Relaxed structures from a DFT study of WCl5 adsorbed on Si(111), with one Cl on each top Si atom

They can include metastable forms and reference structures, such as a clean host or a free molecule. Learned potentials proposed many of the starting structures, and made any amorphous part.

A slab (Cl14H9Si54W, net moment 1 μB), relaxed in r2SCAN+rVV10 with the first 27 atoms held:
78
Lattice="11.531 0 0 -5.7655 9.9862 0 0 0 32" pbc="T T F"
H 1.921 1.11 5
H 5.765 1.11 5
H 9.609 1.11 5
H 0 4.439 5
H 3.843 4.439 5
H 7.687 4.439 5
H -1.922 7.767 5
H 1.921 7.767 5
H 5.765 7.767 5
Si 1.922 1.11 6.495
Si 5.766 1.11 6.495
Si 9.609 1.11 6.495
Si 0 4.438 6.495
Si 3.844 4.438 6.495
Si 7.687 4.438 6.495
Si -1.922 7.767 6.495
Si 1.922 7.767 6.495
Si 5.766 7.767 6.495
Si 0 0 7.28
Si 3.844 0 7.28
Si 7.687 0 7.28
Si -1.922 3.329 7.28
Si 1.922 3.329 7.28
Si 5.766 3.329 7.28
Si -3.844 6.657 7.28
Si 0 6.657 7.28
Si 3.844 6.657 7.28
Si 0 0 9.629
Si 3.844 -0.001 9.628
Si 7.687 0 9.629
Si -1.922 3.329 9.629
Si 1.922 3.329 9.628
Si 5.766 3.329 9.628
Si -3.844 6.658 9.628
Si 0 6.658 9.629
Si 3.844 6.657 9.629
Si 0 2.219 10.414
Si 3.845 2.218 10.412
Si 7.688 2.219 10.417
Si -1.922 5.548 10.414
Si 1.923 5.548 10.415
Si 5.767 5.548 10.416
Si -3.843 8.876 10.416
Si 0 8.877 10.416
Si 3.844 8.876 10.415
Si 0.001 2.217 12.769
Si 3.845 2.218 12.765
Si 7.686 2.219 12.773
Si -1.924 5.549 12.769
Si 1.924 5.547 12.771
Si 5.767 5.548 12.771
Si -3.843 8.875 12.771
Si -0.001 8.878 12.772
Si 3.845 8.876 12.771
Si 1.925 1.109 13.538
Si 5.764 1.11 13.546
Si 9.61 1.109 13.54
Si -0.001 4.438 13.532
Si 3.846 4.435 13.537
Si 7.689 4.437 13.545
Si -1.921 7.766 13.544
Si 1.922 7.767 13.538
Si 5.767 7.766 13.543
Cl 1.935 1.116 15.597
Cl 5.755 1.116 15.607
Cl 9.609 1.11 15.603
Cl -0.015 4.442 15.597
Cl 3.85 4.423 15.599
Cl 7.692 4.437 15.606
Cl -1.919 7.764 15.606
Cl 1.921 7.771 15.602
Cl 5.766 7.768 15.605
Cl 2.027 5.548 18.447
Cl 0.062 2.122 18.468
Cl 3.227 2.569 18.73
W 1.33 3.684 19.444
Cl -0.586 4.761 20.154
Cl 1.867 3.238 21.565

A slab (Cl14H9Si54W, net moment 1 μB), relaxed in r2SCAN+rVV10 with the first 27 atoms held:
78
Lattice="11.531 0 0 -5.7655 9.9862 0 0 0 32" pbc="T T F"
H 1.921 1.11 5
H 5.765 1.11 5
H 9.609 1.11 5
H 0 4.439 5
H 3.843 4.439 5
H 7.687 4.439 5
H -1.922 7.767 5
H 1.921 7.767 5
H 5.765 7.767 5
Si 1.922 1.11 6.495
Si 5.766 1.11 6.495
Si 9.609 1.11 6.495
Si 0 4.438 6.495
Si 3.844 4.438 6.495
Si 7.687 4.438 6.495
Si -1.922 7.767 6.495
Si 1.922 7.767 6.495
Si 5.766 7.767 6.495
Si 0 0 7.28
Si 3.844 0 7.28
Si 7.687 0 7.28
Si -1.922 3.329 7.28
Si 1.922 3.329 7.28
Si 5.766 3.329 7.28
Si -3.844 6.657 7.28
Si 0 6.657 7.28
Si 3.844 6.657 7.28
Si 0 0 9.629
Si 3.844 0 9.629
Si -1.921 3.329 9.628
Si 1.922 3.328 9.629
Si 5.766 3.329 9.628
Si -3.843 6.657 9.629
Si 0 6.657 9.628
Si 3.844 6.658 9.629
Si 1.922 9.985 9.628
Si 0 2.219 10.416
Si 3.844 2.219 10.415
Si 7.689 2.218 10.412
Si -1.92 5.548 10.416
Si 1.922 5.548 10.414
Si 5.766 5.548 10.415
Si -3.843 8.876 10.415
Si 0.001 8.875 10.416
Si 3.844 8.876 10.416
Si -0.001 2.219 12.772
Si 3.846 2.217 12.77
Si 7.69 2.218 12.764
Si -1.919 5.548 12.771
Si 1.921 5.548 12.769
Si 5.768 5.547 12.771
Si -3.842 8.875 12.771
Si 0.001 8.874 12.771
Si 3.843 8.877 12.772
Si 1.922 1.109 13.538
Si 5.77 1.108 13.537
Si 9.609 1.11 13.546
Si 0.002 4.437 13.545
Si 3.844 4.438 13.533
Si 7.691 4.435 13.537
Si -1.92 7.766 13.543
Si 1.924 7.766 13.545
Si 5.766 7.767 13.539
Cl 1.92 1.109 15.602
Cl 5.784 1.114 15.597
Cl 9.6 1.115 15.606
Cl 0.004 4.437 15.606
Cl 3.83 4.447 15.599
Cl 7.693 4.42 15.597
Cl -1.922 7.767 15.605
Cl 1.925 7.764 15.606
Cl 5.765 7.769 15.602
Cl 3.915 2.096 18.454
Cl 5.915 5.549 18.455
Cl 7.09 2.564 18.73
W 5.174 3.672 19.404
Cl 3.27 4.777 20.104
Cl 5.758 3.35 21.538

A slab (Cl14H9Si54W, net moment 1 μB), relaxed in r2SCAN+rVV10 with the first 27 atoms held:
78
Lattice="11.531 0 0 -5.7655 9.9862 0 0 0 32" pbc="T T F"
H 1.921 1.11 5
H 5.765 1.11 5
H 9.609 1.11 5
H 0 4.439 5
H 3.843 4.439 5
H 7.687 4.439 5
H -1.922 7.767 5
H 1.921 7.767 5
H 5.765 7.767 5
Si 1.922 1.11 6.495
Si 5.766 1.11 6.495
Si 9.609 1.11 6.495
Si 0 4.438 6.495
Si 3.844 4.438 6.495
Si 7.687 4.438 6.495
Si -1.922 7.767 6.495
Si 1.922 7.767 6.495
Si 5.766 7.767 6.495
Si 0 0 7.28
Si 3.844 0 7.28
Si 7.687 0 7.28
Si -1.922 3.329 7.28
Si 1.922 3.329 7.28
Si 5.766 3.329 7.28
Si -3.844 6.657 7.28
Si 0 6.657 7.28
Si 3.844 6.657 7.28
Si 0 0 9.628
Si 3.844 0 9.629
Si 7.687 0 9.629
Si -1.922 3.329 9.628
Si 1.923 3.329 9.628
Si 5.766 3.328 9.628
Si -3.843 6.657 9.629
Si 0 6.657 9.629
Si 3.844 6.657 9.629
Si 0.001 2.22 10.411
Si 3.845 2.219 10.415
Si 7.687 2.219 10.415
Si -1.921 5.547 10.417
Si 1.922 5.547 10.417
Si 5.766 5.546 10.414
Si -3.843 8.876 10.415
Si 0.001 8.876 10.415
Si 3.844 8.876 10.414
Si 0 2.22 12.764
Si 3.845 2.22 12.771
Si 7.687 2.22 12.771
Si -1.921 5.546 12.773
Si 1.922 5.546 12.773
Si 5.766 5.545 12.769
Si -3.842 8.878 12.771
Si 0.001 8.877 12.771
Si 3.843 8.878 12.77
Si 1.922 1.112 13.536
Si 5.767 1.109 13.543
Si 9.611 1.111 13.537
Si 0.001 4.435 13.546
Si 3.845 4.438 13.545
Si 7.688 4.438 13.544
Si -1.921 7.766 13.539
Si 1.923 7.766 13.54
Si 5.766 7.765 13.532
Cl 1.911 1.119 15.597
Cl 5.768 1.106 15.605
Cl 9.624 1.117 15.596
Cl 0.002 4.423 15.607
Cl 3.847 4.439 15.606
Cl 7.688 4.438 15.605
Cl 5.765 7.747 15.598
Cl -1.919 7.762 15.603
Cl 1.924 7.763 15.603
Cl -3.784 8.995 18.448
Cl 3.771 9.01 18.464
Cl -0.003 1.534 18.723
W 5.768 9.314 19.418
Cl 5.75 7.117 20.13
Cl 11.457 0.011 21.545

A slab (Cl14H9Si54W, net moment 1 μB), relaxed in r2SCAN+rVV10 with the first 27 atoms held:
78
Lattice="11.531 0 0 -5.7655 9.9862 0 0 0 32" pbc="T T F"
H 1.921 1.11 5
H 5.765 1.11 5
H 9.609 1.11 5
H 0 4.439 5
H 3.843 4.439 5
H 7.687 4.439 5
H -1.922 7.767 5
H 1.921 7.767 5
H 5.765 7.767 5
Si 1.922 1.11 6.495
Si 5.766 1.11 6.495
Si 9.609 1.11 6.495
Si 0 4.438 6.495
Si 3.844 4.438 6.495
Si 7.687 4.438 6.495
Si -1.922 7.767 6.495
Si 1.922 7.767 6.495
Si 5.766 7.767 6.495
Si 0 0 7.28
Si 3.844 0 7.28
Si 7.687 0 7.28
Si -1.922 3.329 7.28
Si 1.922 3.329 7.28
Si 5.766 3.329 7.28
Si -3.844 6.657 7.28
Si 0 6.657 7.28
Si 3.844 6.657 7.28
Si 0 0 9.628
Si 3.844 0 9.629
Si 7.688 -0.001 9.629
Si -1.921 3.328 9.629
Si 1.922 3.328 9.628
Si 5.766 3.329 9.629
Si -3.844 6.657 9.629
Si 0.001 6.657 9.628
Si 3.845 6.657 9.628
Si 0.001 2.218 10.415
Si 3.845 2.219 10.417
Si 7.688 2.218 10.415
Si -1.921 5.547 10.415
Si 1.924 5.547 10.412
Si 5.766 5.547 10.417
Si -3.843 8.876 10.414
Si 0.001 8.876 10.415
Si 3.845 8.876 10.415
Si 0.002 2.217 12.771
Si 3.844 2.22 12.773
Si 7.689 2.218 12.771
Si -1.92 5.546 12.771
Si 1.925 5.547 12.764
Si 5.765 5.547 12.773
Si -3.844 8.877 12.769
Si 0.003 8.876 12.77
Si 3.846 8.876 12.771
Si 1.924 1.108 13.544
Si 5.767 1.109 13.54
Si 9.611 1.108 13.543
Si 0.005 4.436 13.535
Si 3.843 4.438 13.546
Si 7.688 4.437 13.538
Si -1.921 7.767 13.533
Si 1.925 7.764 13.537
Si 5.768 7.766 13.544
Cl 1.925 1.106 15.605
Cl 5.765 1.108 15.603
Cl 9.61 1.109 15.605
Cl 0.019 4.439 15.596
Cl 3.834 4.444 15.607
Cl 7.685 4.437 15.603
Cl -1.932 7.776 15.599
Cl 1.926 7.751 15.596
Cl 5.77 7.766 15.605
Cl -1.836 5.424 18.454
Cl 0.153 8.852 18.474
Cl 1.347 5.88 18.704
W -0.562 6.965 19.433
Cl -2.447 8.075 20.172
Cl 0.101 6.689 21.549

A slab (Cl14H9Si54W, net moment 1 μB), relaxed in r2SCAN+rVV10 with the first 27 atoms held:
78
Lattice="11.531 0 0 -5.7655 9.9862 0 0 0 32" pbc="T T F"
H 1.921 1.11 5
H 5.765 1.11 5
H 9.609 1.11 5
H 0 4.439 5
H 3.843 4.439 5
H 7.687 4.439 5
H -1.922 7.767 5
H 1.921 7.767 5
H 5.765 7.767 5
Si 1.922 1.11 6.495
Si 5.766 1.11 6.495
Si 9.609 1.11 6.495
Si 0 4.438 6.495
Si 3.844 4.438 6.495
Si 7.687 4.438 6.495
Si -1.922 7.767 6.495
Si 1.922 7.767 6.495
Si 5.766 7.767 6.495
Si 0 0 7.28
Si 3.844 0 7.28
Si 7.687 0 7.28
Si -1.922 3.329 7.28
Si 1.922 3.329 7.28
Si 5.766 3.329 7.28
Si -3.844 6.657 7.28
Si 0 6.657 7.28
Si 3.844 6.657 7.28
Si 0 0 9.628
Si 3.844 0 9.628
Si 7.688 0.001 9.628
Si -1.922 3.328 9.629
Si 1.922 3.329 9.629
Si 5.766 3.328 9.628
Si -3.843 6.657 9.628
Si 0.001 6.657 9.629
Si 3.844 6.657 9.629
Si 0.001 2.219 10.415
Si 3.845 2.219 10.414
Si 7.688 2.219 10.418
Si -1.921 5.547 10.415
Si 1.923 5.547 10.417
Si 5.766 5.547 10.414
Si -3.843 8.876 10.413
Si 0.002 8.876 10.415
Si 3.844 8.877 10.414
Si 0.001 2.22 12.77
Si 3.846 2.22 12.769
Si 7.687 2.218 12.775
Si -1.92 5.548 12.771
Si 1.923 5.548 12.773
Si 5.766 5.546 12.769
Si -3.841 8.877 12.767
Si 0.002 8.877 12.769
Si 3.843 8.877 12.769
Si 1.925 1.11 13.537
Si 5.765 1.108 13.546
Si 9.612 1.109 13.541
Si 0.001 4.438 13.543
Si 3.845 4.437 13.543
Si 7.689 4.439 13.541
Si -1.919 7.767 13.537
Si 1.923 7.767 13.543
Si 5.767 7.767 13.532
Cl 1.932 1.105 15.597
Cl 5.757 1.102 15.607
Cl 9.612 1.105 15.605
Cl 0 4.435 15.605
Cl 3.849 4.437 15.605
Cl 7.687 4.44 15.605
Cl -1.919 7.774 15.597
Cl 1.925 7.769 15.605
Cl 5.76 7.762 15.596
Cl 0.107 0.032 18.488
Cl -3.766 6.734 18.488
Cl -2.482 9.662 18.643
W -4.312 8.606 19.58
Cl 5.359 7.536 20.434
Cl -3.568 9.045 21.63

A slab (Cl14H9Si54W, net moment 1 μB), relaxed in r2SCAN+rVV10 with the first 27 atoms held:
78
Lattice="11.531 0 0 -5.7655 9.9862 0 0 0 32" pbc="T T F"
H 1.921 1.11 5
H 5.765 1.11 5
H 9.609 1.11 5
H 0 4.439 5
H 3.843 4.439 5
H 7.687 4.439 5
H -1.922 7.767 5
H 1.921 7.767 5
H 5.765 7.767 5
Si 1.922 1.11 6.495
Si 5.766 1.11 6.495
Si 9.609 1.11 6.495
Si 0 4.438 6.495
Si 3.844 4.438 6.495
Si 7.687 4.438 6.495
Si -1.922 7.767 6.495
Si 1.922 7.767 6.495
Si 5.766 7.767 6.495
Si 0 0 7.28
Si 3.844 0 7.28
Si 7.687 0 7.28
Si -1.922 3.329 7.28
Si 1.922 3.329 7.28
Si 5.766 3.329 7.28
Si -3.844 6.657 7.28
Si 0 6.657 7.28
Si 3.844 6.657 7.28
Si 0.001 0 9.629
Si 3.844 0 9.627
Si 7.687 0 9.629
Si -1.922 3.329 9.629
Si 1.922 3.328 9.629
Si 5.766 3.328 9.628
Si -3.843 6.657 9.628
Si -0.001 6.657 9.629
Si 3.844 6.657 9.628
Si 0.001 2.219 10.416
Si 3.845 2.218 10.415
Si 7.688 2.219 10.417
Si -1.921 5.547 10.417
Si 1.922 5.547 10.414
Si 5.767 5.547 10.412
Si -3.842 8.876 10.415
Si 0 8.876 10.414
Si 3.844 8.876 10.414
Si 0.001 2.218 12.773
Si 3.845 2.218 12.77
Si 7.687 2.22 12.773
Si -1.922 5.547 12.774
Si 1.923 5.546 12.769
Si 5.767 5.547 12.766
Si -3.842 8.876 12.771
Si -0.001 8.877 12.769
Si 3.846 8.876 12.769
Si 1.923 1.108 13.543
Si 5.767 1.108 13.544
Si 9.61 1.108 13.541
Si 0.001 4.438 13.541
Si 3.847 4.437 13.537
Si 7.687 4.439 13.546
Si -1.92 7.766 13.544
Si 1.922 7.767 13.532
Si 5.768 7.765 13.537
Cl 1.923 1.109 15.605
Cl 5.768 1.107 15.605
Cl 9.609 1.106 15.605
Cl 0.002 4.439 15.605
Cl 3.853 4.441 15.597
Cl 7.677 4.444 15.607
Cl -1.919 7.766 15.605
Cl 1.914 7.771 15.596
Cl 5.769 7.757 15.597
Cl 2.018 5.516 18.484
Cl 3.919 8.799 18.482
Cl 5.194 5.868 18.644
W 3.364 6.929 19.575
Cl 1.504 8.006 20.419
Cl 4.099 6.49 21.628
